[PBEsol] WB3P5 (P63mc), compare: mixture: volume in PBEsol = 12.99 Å³ per atom, formation energy in PBEsol = -0.419 eV per atom
[PBEsol] Li2Cu2Co5O10 (P-3m1), compare: mixture: volume in PBEsol = 8.98 Å³ per atom, formation energy in PBEsol = -1.200 eV per atom, largest moment on an atom in PBEsol = 0.33 μB